DFT results

r²SCAN run on LaPd4Ag (Cmmm) finished: cell volume per atom = 18.9 A^3/atom
r²SCAN run on Mn3Pt (P63/mmc) finished: chroma C* = 1, lightness index L* = 78, a* value = 1, yellowness (b*) = -1, lowest plasma energy ħω_p over all polarisations = 2.95 eV, second-largest principal plasma energy ħω_p as a fraction of the largest = 0.73
r2SCAN+U run on Co3Mn5O9 (P21) finished: E_f = -1.64 eV atom⁻¹
r²SCAN run on MgGaAlO4 (Imma), (001) slab finished: ionization potential (IP) = 8.38 eV
HSE run on NaAg2TaSeS3 (Pmn21) finished: theoretical band gap = 2.39 eV
r²SCAN run on TaSiP (P4/nmm) finished: magnetization M = 0.00 μB per atom
r²SCAN run on GaSn7 (P-43m), (221) slab finished: surface energy per unit area = 0.67 J m-2
r2SCAN+rVV10 run on Ba3GeTe5 (Pnma) finished: E_f = -1.42 eV atom⁻¹